DFT results

monoclinic Si3P4 [C2/m] by r2SCAN -> density 2.11 g/cm³, energy above competing phases 55 meV/atom, cohesive energy 4.05 eV/atom
orthorhombic BeV2Si3 [C2221], spin-orbit: if heavy by isotropic Eliashberg theory in r2SCAN -> superconducting temperature by isotropic Eliashberg theory in r2SCAN, with any correction for spin-orbit coupling 0.0 K
tetragonal Zn3AsP [P42/nmc] by HSE06 -> calculated band gap 0.99 eV
wurtzite GaAs, temperature: 300, bands: hse06, carriers: electrons, doping: 18 by r2SCAN's bands fitted to HSE06's (without spin-orbit coupling) -> band gap of the bands used, in HSE06 1.36 eV
orthorhombic CuNaO2 [Pmmn] by r2SCAN+U -> energy of formation -1.10 eV/atom
BiInS2 [R-3m] by optB86b-vdW -> energy of formation -0.39 eV/atom
orthorhombic NbPaO5 [Pbcm], element: O by harmonic phonons in HSE06 (as a correction to r2SCAN's) -> root-mean-square displacement of O along one axis at 0 K by HSE06 0.0605 Å, root-mean-square displacement of O along one axis at 298 K by HSE06 0.092 Å
trigonal Re2W2C [P-3m1] by r2SCAN -> energy of formation 0.12 eV/atom
monoclinic BiLiO2 [C2/c] by r2SCANh -> energy of formation -1.52 eV/atom
KTiO(NO3)3 [P21] by r2SCAN+rVV10 -> density 2.43 g/cm³, energy above competing phases 15 meV/atom, cohesive energy 4.40 eV/atom
orthorhombic In2BaO4 [Pna21] by r2SCANh -> static permittivity 12.0
(110) monoclinic Ti3ZrO8 surface [P2] by r2SCAN -> surface energy 1.24 J/m2
Ba3Bi4 [P213], temperature: 300, bands: hse06, carriers: holes, doping: 19 by r2SCAN's bands fitted to HSE06's (with spin-orbit coupling) -> band gap of the bands used, in HSE06 with spin-orbit coupling 0.24 eV
trigonal Pt2GeS6 [P-31m], temperature: 300 by Boltzmann equation in r2SCAN+rVV10 -> mean lattice thermal conductivity in r2SCAN with dispersion forces at 300 K 35.9 W/(m K), lattice thermal conductivity in its worst direction at 300 K by the Boltzmann equation in r2SCAN 2.45 W/(m K), ratio of the best direction's lattice thermal conductivity to the worst's at 300 K by the Boltzmann equation in r2SCAN 21.46, mean width of the phonons, as a share of their frequency, at 300 K by the Boltzmann equation in r2SCAN 0.35 %, share of the lattice thermal conductivity that is tunnelling between modes at 300 K by the Boltzmann equation in r2SCAN 0.32 %
tetragonal HgMg5Si [P4/mmm] by r2SCAN -> ratio of the second-greatest to the greatest of the three principal plasma energies 1, share of sunlight that a flat surface absorbs 39 %, transmittance of daylight through a film 10 nm thick 12 %, plasmonic quality −ε1/ε2 at 300 nm 1.51, reflectance at 300 nm 73 %, contrast of the reflectance between polarisations at 300 nm 4 points
monoclinic SnCs5P3 [P21/c] by r2SCAN+rVV10 -> calculated band gap 1.17 eV